1. CaAgAu2 (space group Pmmn): DFT (r2SCAN) EFG Vzz (Au) 4.27 ×10²¹ V/m², Au quadrupolar asymmetry parameter ηQ 0.54, magnitude of CQ(Au) 56.5 MHz, highest NQR transition frequency for Au 29.6 MHz
2. TiBaO3 (space group C2221), barium self-interstitial (Ba(i)), growth conditions giving the lowest defect formation energy: r2SCAN with HSE06 band edges formation energy ΔEf with the Fermi level at the center of the bandgap 3.86 eV
3. Y3Zr4 (space group P63/m): DFT (r2SCAN) number of electrons per f.u. not assigned to any atom 0.02
4. cubic CsPbF3(110)/cubic ZnSe(110) interface: r2SCAN+rVV10 with HSE06 band edges (remark: this method missed its lab check) CBO (CsPbF3 − ZnSe) -0.07 eV
5. Ba5MgAu2 (space group I4/mcm): DFT (r2SCAN) highest NQR transition frequency for Au 44.0 MHz
6. WTiMgBa3O9 (space group P63mc): DFT (r2SCAN) polaron mass for electrons 3.5 mₑ, Fröhlich electron-phonon coupling parameter for holes 5.37, h⁺ polaron binding energy 339 meV
7. KMnP2O8 (space group P-1): r2SCAN + SOC local orbital moment on Mn with [0.47 0.51 1] as the spin quantisation axis -0.016 μB, local orbital moment on Mn with [1 0.63 −0.56] as the spin quantisation axis -0.017 μB
8. IrBr2Cl6 (space group C2/c): r2SCAN+rVV10 size of the spin moment per iridium atom with spin-orbit interaction included 0.33 μB